Crystal; Space group; Method; Site magnetic moment (max.) [μ_B]; Saturation magnetization [T]; Energy advantage of parallel spin alignment over the best alternative arrangement [meV per magnetic atom]
Rb4RhO5; I4; r²SCAN; 1.12; 0.00; -5.5